formula  system  functional  remark  log10 of the equilibrium fractional coverage by the intact molecule at 250 °C, ignoring reactions
a-HfO2 with an OH site density of 6.7 sites/nm²  H2O adsorbed on a full inhibitor layer of acetic acid (bound by AcOH + OH* → C2H3O2* + H2O; 6.7 per nm²), 1.19 nm² cell, gas at 10 Pa  transition-state theory on r2SCAN+rVV10  this method missed its lab check on layers' densities and losses; one patch of a glass that a learned potential made  -6.1